Computed values

the reaction YF3(g) + e⁻ → YF2(g) + F⁻(g) was studied in ωB97M-V//ωB97X-D3(BJ) (remark: not checked against measurements), where its thermochemical threshold at 0 K equals 3.38 eV. the gas-phase ion-pair formation e⁻ + MgMeCl → MgMe⁺ + Cl⁻ + e⁻ was studied in CCSD(T)//ωB97X-D3(BJ) (remark: not checked against measurements), where its thermochemical threshold at 0 K equals 7.98 eV.